r²SCAN+rVV10 gives an m-Hf0.5Zr0.5O2 (110) slab in vacuum (P21/c, 16 cation layers) (bare, with alternating planes of hafnium and zirconium) (remark: not checked against measurements) a surface stress fxx (x along the 5.27 Å cell edge, tensile > 0) of -2.42 N/m, a τ⊥ (surface stress normal to the 5.27 Å cell edge, tension positive) of 1.64 N/m and an unsigned shear surface stress along the cell's 5.27 Å side of 0.25 N/m.